Q: What does r2SCAN meta-GGA give for Zn$_{3}$Au$_{4}$Nb (space group P4/mmm)?
A: The states at Fermi level with spin-orbit coupling is 0.37 per eV per atom.

Task: estimate the r2SCAN meta-GGA result for Ca2BiPdO6 (space group P21/c).
Answer: states at Fermi level with spin-orbit coupling 0.23 per eV per atom

Task: estimate the r2SCAN meta-GGA result for PtPdSrBa (space group Amm2).
Answer: states at Fermi level with spin-orbit coupling 0.11 per eV per atom

Q: What does r2SCAN meta-GGA give for Ir$_{4}$RuNb$_{5}$ (space group P4/mmm)?
A: The states at Fermi level with spin-orbit coupling is 0.86 per eV per atom and the cohesive energy with spin-orbit coupling is 6.83 eV/atom.

Q: What does r2SCAN+rVV10 give for PaCr$_{2}$Li$_{3}$Te$_{6}$ (space group C2/m)?
A: The states at Fermi level with spin-orbit coupling is 0.32 per eV per atom.

Q: What does r2SCAN meta-GGA give for Zr$_{3}$HfGe$_{2}$ (space group Fmm2)?
A: The states at Fermi level with spin-orbit coupling is 0.46 per eV per atom.

Task: estimate the r2SCAN meta-GGA result for HfRuIr2 (space group P4/mmm).
Answer: states at Fermi level with spin-orbit coupling 0.99 per eV per atom and cohesive energy with spin-orbit coupling 6.88 eV/atom

Task: estimate the r2SCAN meta-GGA result for LuPu2O4 (space group Fd-3m).
Answer: states at Fermi level with spin-orbit coupling 0.28 per eV per atom

Q: What does r2SCAN meta-GGA give for In$_{4}$Au$_{2}$Mg$_{5}$ (space group Pbam)?
A: The states at Fermi level with spin-orbit coupling is 0.33 per eV per atom.

Q: What does r2SCAN meta-GGA give for AlZnPt$_{2}$Co$_{2}$Ti$_{2}$ (space group P$\bar{4}$m2)?
A: The states at Fermi level with spin-orbit coupling is 0.33 per eV per atom and the cohesive energy with spin-orbit coupling is 5.00 eV/atom.

Task: estimate the r2SCAN meta-GGA result for Sc3Hf4TaN8 (space group R-3m).
Answer: states at Fermi level with spin-orbit coupling 0.27 per eV per atom and cohesive energy with spin-orbit coupling 7.07 eV/atom

Q: What does r2SCAN meta-GGA give for MoPt3 (space group P4/mmm)?
A: The states at Fermi level with spin-orbit coupling is 0.75 per eV per atom.

Q: What does r2SCAN+rVV10 give for Sn$_{5}$AsTe$_{4}$ (space group I4/mmm)?
A: The states at Fermi level with spin-orbit coupling is 0.38 per eV per atom.

Task: estimate the r2SCAN meta-GGA result for Ir$_{4}$Ni$_{5}$ (space group I4/mmm).
Answer: states at Fermi level with spin-orbit coupling 1.13 per eV per atom and cohesive energy with spin-orbit coupling 5.37 eV/atom

Q: What does r2SCAN meta-GGA give for SnMgBa (space group P6$_{3}$/mmc)?
A: The states at Fermi level with spin-orbit coupling is 0.018 per eV per atom.

Q: What does r2SCAN meta-GGA give for NiPaU2S5 (space group Cmc21)?
A: The states at Fermi level with spin-orbit coupling is 0.39 per eV per atom.

Task: estimate the r2SCAN meta-GGA result for Ta2Nb5Ru (space group Pbam).
Answer: states at Fermi level with spin-orbit coupling 0.88 per eV per atom and cohesive energy with spin-orbit coupling 6.77 eV/atom

Task: estimate the r2SCAN+rVV10 result for Pd$_{5}$TeSe$_{12}$ (space group C2/m).
Answer: states at Fermi level with spin-orbit coupling 0.17 per eV per atom

Task: estimate the r2SCAN meta-GGA result for Ti4W2C3S3 (space group C2/c).
Answer: states at Fermi level with spin-orbit coupling 0.34 per eV per atom and cohesive energy with spin-orbit coupling 6.45 eV/atom

Task: estimate the r2SCAN meta-GGA result for FeVHf (space group Imma).
Answer: states at Fermi level with spin-orbit coupling 0.62 per eV per atom and cohesive energy with spin-orbit coupling 5.25 eV/atom

Q: What does r2SCAN meta-GGA give for Sr2Pt8P (space group Amm2)?
A: The states at Fermi level with spin-orbit coupling is 0.44 per eV per atom.

Task: estimate the r2SCAN meta-GGA result for Ir$_{5}$CoFe$_{6}$ (space group Immm).
Answer: states at Fermi level with spin-orbit coupling 0.74 per eV per atom and cohesive energy with spin-orbit coupling 5.50 eV/atom

Task: estimate the r2SCAN meta-GGA result for Ni9Si2Sb (space group P4/mmm).
Answer: states at Fermi level with spin-orbit coupling 0.33 per eV per atom

Task: estimate the r2SCAN meta-GGA result for Pb2AlSnS5 (space group Cmc21).
Answer: states at Fermi level with spin-orbit coupling 0.27 per eV per atom